DFT results

Within DFT-HSE06, triclinic Ga23O27N5 (space group P1, no. 1) is found to have a computed least direct gap of 2.37 eV and a computed band gap with spin-orbit coupling of 2.37 eV.
Na2Ag(CO3)2 (space group P21/c) was studied in DFT-HSE06, where its computed least direct gap equals 1.92 eV.
Cs2CaMgAs2 (space group P-4m2) was studied in DFT-HSE06, where its computed least direct gap equals 2.07 eV and its computed band gap with spin-orbit coupling equals 1.89 eV.
rhombohedral SiBPN4 (space group R3, no. 146) was studied in DFT-HSE06, where its computed least direct gap equals 6.08 eV and its computed band gap with spin-orbit coupling equals 5.63 eV.
hexagonal K2Na4BiSb (space group P-6m2, no. 187) was studied in DFT-HSE06, where its computed least direct gap equals 0.46 eV, its computed band gap with spin-orbit coupling equals 0.09 eV and its computed least direct gap with spin-orbit coupling equals 0.09 eV.
Within DFT-HSE06, monoclinic FrTa(PO4)2 (space group C2/m, no. 12) is found to have a computed least direct gap of 5.20 eV, a computed band gap with spin-orbit coupling of 4.97 eV and a computed least direct gap with spin-orbit coupling of 5.10 eV.
trigonal MnPuI6 (space group P-31m, no. 162) was studied in DFT-HSE06, where its computed least direct gap equals 1.12 eV.
orthorhombic RbTaB2O6 (space group Pmn2_1, no. 31) was studied in DFT-r2SCAN, where its computed least direct gap equals 4.37 eV and its computed band gap with spin-orbit coupling equals 4.08 eV.
Li6O(AsO4)Br (space group F-43m) was studied in DFT-HSE06, where its computed least direct gap equals 5.65 eV and its computed band gap with spin-orbit coupling equals 5.59 eV.
orthorhombic Mn3O2(BO3) (space group Pbam, no. 55) was studied in DFT-HSE06, where its computed least direct gap equals 1.83 eV.
Within DFT-HSE06, Rb6AsP (space group P-6m2) is found to have a computed least direct gap of 0.62 eV and a computed band gap with spin-orbit coupling of 0.44 eV.
Within DFT-HSE06, Hf(AsO4)F (space group C2/m) is found to have a computed least direct gap of 6.85 eV, a computed band gap with spin-orbit coupling of 6.80 eV and a computed least direct gap with spin-orbit coupling of 6.85 eV.
monoclinic C7H4S3 (space group C2/c, no. 15) was studied in DFT-HSE06, where its computed least direct gap equals 2.41 eV and its computed band gap with spin-orbit coupling equals 2.41 eV.
monoclinic sodium hexathiohypodiphosphate (Na4P2S6) (space group C2/m, no. 12) was studied in DFT-HSE06, where its computed least direct gap equals 4.19 eV and its computed band gap with spin-orbit coupling equals 3.85 eV.
rhombohedral PuH2Cl (space group R-3m, no. 166) was studied in r2SCAN+rVV10, where its computed least direct gap equals 0.82 eV and its computed band gap with spin-orbit coupling equals 0.46 eV.
Ga2Te2S (space group Cc) was studied in DFT-HSE06, where its computed least direct gap equals 1.08 eV, its computed band gap with spin-orbit coupling equals 1.03 eV and its computed least direct gap with spin-orbit coupling equals 1.03 eV.
rhombohedral C15H24CrN3 (space group R3, no. 146) was studied in DFT-HSE06, where its computed least direct gap equals 5.20 eV.
monoclinic Tl2CaThSe4 (space group P2/m, no. 10) was studied in DFT-HSE06, where its computed least direct gap equals 1.92 eV, its computed band gap with spin-orbit coupling equals 1.83 eV and its computed least direct gap with spin-orbit coupling equals 1.88 eV.
TlCuPu2S4 (space group Cmcm) was studied in DFT-HSE06, where its computed least direct gap equals 1.55 eV.
tetragonal SrSnTe2 (space group P4/mmm, no. 123) was studied in DFT-HSE06, where its computed least direct gap equals 0.72 eV, its computed band gap with spin-orbit coupling equals 0.48 eV and its computed least direct gap with spin-orbit coupling equals 0.48 eV.
monoclinic C13H20O2 (space group Cc, no. 9) was studied in DFT-HSE06, where its computed least direct gap equals 5.75 eV and its computed band gap with spin-orbit coupling equals 5.75 eV.
orthorhombic Mg3MoN4 (space group Pmn2_1, no. 31) was studied in GW (G0W0 from r2SCAN), where its computed least direct gap equals 4.79 eV, its quasiparticle weight at valence top equals 0.75, its quasiparticle weight at conduction bottom equals 0.78, its computed band gap with spin-orbit coupling equals 4.71 eV and its computed least direct gap with spin-orbit coupling equals 4.78 eV.
Within DFT-HSE06, monoclinic Fe2GaCl8 (space group Cm, no. 8) is found to have a computed least direct gap of 1.52 eV.
Within DFT-HSE06, monoclinic Ca2Sb2O2Se3 (space group C2/m, no. 12) is found to have a computed least direct gap of 1.04 eV, a computed band gap with spin-orbit coupling of 0.60 eV and a computed least direct gap with spin-orbit coupling of 0.97 eV.